Computed values

1. BaScAu in P4/nmm, Lu substituting for Sc, 1 in 8: r2SCAN a-axis lattice constant 4.893 Å, lattice parameter c 7.626 Å, mean distance between the dopant and its 4 nearest neighbours 2.847 Å, ΔV/V (per-atom volumes) 0.856 %
2. Cs3K3As2 in R-3m: r2SCAN atomic volume 52 Å³ per atom
3. AlY, slab model of the (001) surface, approx. thickness 11 Å, In instead of the outermost Al: HISS calculated bandgap energy 0.0 eV
4. magnesium metasilicate post-perovskite in Cmcm, C dopant on an O site (C_O) (site 2 of 2), site fraction 1/36: PBEsol ΔE_sub 8.2 eV
5. RhSbS3, Sn dopant on a Rh site (Sn_Rh) in a sheet, site fraction 1/8: r2SCAN ΔE_sub 0.7 eV
6. Nb2W5 in R-3m: SevenNet-0 (machine-learned potential) formation energy from the elements -0.2 eV atom⁻¹
7. WV3Zr2 in R-3m, Nb dopant on a Zr site (Nb_Zr), x_Nb = 12.5%: r2SCAN DOS near E_F (about ±0.4 eV) 1.321 states/eV per atom
8. BiSbSeTe2 in R3m, 2D sheet, N = 3 layers: rev-vdW-DF2 (remark: doubtful) CBM depth below vacuum 5.1 eV
9. ZnSc2O4 in Fd-3m: HSE06 calculated largest energy gap near the Fermi level 4.893 eV, calculated highest occupied to lowest unoccupied eigenvalue gap 4.893 eV
10. Ge2SnN4 in R3m: SevenNet-0 (machine-learned potential) atomic volume 11 Å³ per atom
11. HgGa4P4Se in R3m, (11-20) surface, 3.9 Å film: r2SCAN CBM depth below vacuum 3.9 eV
12. Fe4RhNi3 in Pmma: r2SCAN a-axis lattice constant 8.383 Å, cell length b 5.186 Å, lattice parameter c 4.349 Å